DFT results

formula & space group & case & theory & remark & isotropic ²⁷Al hyperfine coupling a [MHz] & axial ²⁷Al hyperfine coupling b (A∥ = a + 2b) [MHz] \\
\hline
α-Al$_2$O$_3$ & R$\bar{3}$c & hafnium–hafnium defect pair (Hf$_{Al}$–Hf$_{Al}$), charge 0, spin 1, about Ci symmetry, nucleus: Al with 6 O at 1.84 to 2.01 Å, 3.57 Å from the atom with the most spin, mean of 2 alike & HSE06 & the ground state is unsure; the isotropic part lacks core polarization & 6.45 & 0.45 \\
w-AlN & - & cadmium-on-aluminum substitution (Cd$_{Al}$), charge 0, spin 1/2, about C3v symmetry, nucleus: Al with 4 N at 1.89 to 1.92 Å, 7.14 Å from the atom with the most spin & PBEsol on HSE06 geometries & the isotropic part lacks core polarization & 2.59 & 0.60 \\